- ordered Ge0.125Si0.875 (space group Pm, #6), phosphorus dopant on a silicon site (P_Si) (site 1 of 7), 1/28 substitution: DFT (r2SCAN) substitutional energy 0.4 eV
- Ba3In2O5F2 (space group I4/mmm, #139), lead dopant on an indium site (Pb_In), 1/4 substitution: DFT-PBEsol substitutional energy 2.2 eV